With HSE06, we obtain for Ba2MgCu (space group R3m) a lowest optical-branch frequency at the BZ center (negative for an imaginary mode) of 40.70 cm⁻¹.
With PBEsol, we obtain for SrZnNBr (space group R-3m) a formation energy of -0.76 eV atom⁻¹.
Calculations on InNi$_{2}$Y$_{2}$ (space group Immm) with r2SCAN+rVV10 yield a formation energy of -0.51 eV atom⁻¹.
Calculations on OV$_{2}$ (space group P$\bar{3}$m1) with PBEsol yield a lowest optical-branch frequency at the BZ center (negative for an imaginary mode) of 98.49 cm⁻¹.
With r2SCAN, we obtain for RhTi$_{2}$Zr (space group P4/mmm) a mass density of 6.993 g/cc, an avg. NN distance r$_{NN}$ of 2.758 Å, an a of 3.124 Å, a lattice parameter c of 7.051 Å and a mean distance d$_{avg}$ of the 13 nearest atoms from the Ti site of 2.939 Å.
Experiment gives unstrained AlNi3 (L12, Pm-3m) a saturation moment per atom of 0.0575 μB. With PBEsol, we obtain for γ′-AlNi$_{3}$ (space group Pm$\bar{3}$m) (ε$_{biax}$ = +0.8% in the (001) plane) a magnetization M of 0.18 Bohr magnetons per atom.
In the lab, CSi (cubic, F-43m) at ambient pressure shows a smallest direct gap of 6.0 eV (300 K). With LDA, we obtain for 4H-CSi (space group P6$_{3}$mc) (pressure: 15 GPa) a calculated lowest direct band-gap energy E$_{dir}$ of 3.327 eV.
Calculations on AlCNbZr (space group P$\bar{6}$m2) with LDA yield a near-Fermi-level density of states (DOS, window half-width ≈ 0.2 eV) of 0.376 states/eV per atom.
With LDA, we obtain for TlPbGaH6 (space group P3m1) an atomic volume of 12.5 Å3/atom.
With mBEEF, we obtain for SnGe (space group F-43m) (-1.5% biaxial strain in the (110) plane) a near-Fermi-level density of states (DOS, window half-width ≈ 0.2 eV) of 0.013 states/eV per atom, a strain energy E$_{s}$ of 5.915 meV/atom and a mean in-plane stress σ$_{∥}$ (positive = tensile) of -2.105 GPa.
With PBEsol, we obtain for NiPdSr (space group Imma) an atomic volume of 17.9 Å3/atom.
With HSE06, we obtain for CdS$_{4}$Se$_{2}$Zn$_{5}$ (space group P3m1) (remark: doubtful: it includes the strain energy of another functional's geometry) a formation energy of -0.86 eV atom⁻¹.
Calculations on Heusler Co2FeSn (space group Fm-3m) with HSE06 yield an atomic volume of 13.4 Å3/atom.
Calculations on RhW$_{3}$ (space group Pm$\bar{3}$n) with HSE06 yield a formation energy of 0.11 eV atom⁻¹.
Calculations on NaLuO2 (space group P63/mmc) (+1% uniaxial strain along [1-100]) with r2SCAN yield a strain energy E$_{s}$ of 0.950 meV/atom and an applied uniaxial stress (σ > 0 for tension) of 2.294 GPa.
Calculations on GaIn$_{3}$Se$_{2}$Y$_{4}$ (space group Pm) with r2SCAN yield a near-Fermi-level density of states (DOS, window half-width ≈ 0.2 eV) of 0.214 states/eV per atom.